First-principles data

Compound	Space group	Method	r2SCAN square-wire resistivity ρ (w = 8 nm, T = 300 K) [uOhm cm]
Ti₆Ge₅	No. 72	r2SCAN	97.6